GaP1−xAsx (x = 0.893) in P63mc, chemically disordered alloy by r²SCAN → formation energy from the elements -0.45 eV/atom
low quartz (silica), C–K defect pair (C(O)–K(i)) by HSE (remark: C_O–K_i(+3) may not be converged; the host may rearrange around C_O–K_i(+3)) → spin magnetic moment in the +3 charge state 0 Bohr magnetons
beta-Si3N4 in P63/m, C on N's site, site 2c at 1/3 2/3 0.25 by r2SCAN with HSE06 band edges → unpaired electron count at charge +1 0.00, unpaired electron count at charge 0 1, unpaired electron count at charge -1 0.00
AgGaSeS (101) in I212121, outermost layer Se, subsurface Ga and, on the other side, outermost layer Ag, subsurface S by r²SCAN → surface energy γ̄ (mean of top and bottom surfaces) 0.42 J/m2, mean tensile surface stress τ (in-plane average) 0.0 N/m
monoclinic hafnia in P21/c, Ba–Lu defect pair (BaHf–LuHf) by r²SCAN (remark: the host may rearrange around Ba_Hf–Lu_Hf(-1)) → metastable (−/2−) defect level above the top of the valence band 0.96 eV
Ca4GeSe5 (110) in I4, outermost layer a half-occupied layer of GeSe, subsurface CaSe, from the bulk band edges by HSE → conduction band minimum below the vacuum level 2.64 eV
La(CO3)F in P-62m, (10-10) surface, ending in O over C, from the bulk band edges by HSE → conduction band minimum below the vacuum level 0.24 eV
IGZO (InGaZnO4) in P2/m, Ga–vacancy defect pair (GaZn–VZn), an ordered alloy by HSE (remark: the host may rearrange around v_Zn(0)) → complex binding energy (positive = bound) for neutral pair from neutral constituents 2.37 eV
MoxPt1−xS2 (x = 0.85) in R3m, chemically disordered alloy by r2SCAN+rVV10 → enthalpy of mixing 34.9 meV/atom, regular solution parameter Ω 0.821 eV per shared site, net magnetic spin moment μ_spin 0.03 Bohr magnetons per atom, density 5.22 g/cm^3, volume in excess of the Vegard's law prediction 2.8 %
BaNi2(AsO4)2 (0001) in R-3, outermost layer a half-occupied layer of Ba, subsurface O by r2SCAN+U → displacement of surface barium atoms away from the middle of the slab -0.48 angstrom
LuCu2O4 (111) in C2/c, outermost layer Cu, subsurface O, from the bulk band edges by r²SCAN → ionisation energy 4.98 eV
BaPr2Sc2O7 in P42/mnm, Zr incorporated on the Pr sublattice (ZrPr) by r2SCAN with HSE06 band edges → spectral width of the emission at T = 300 K (h⁺ capture, initial q = 0) 0.68 eV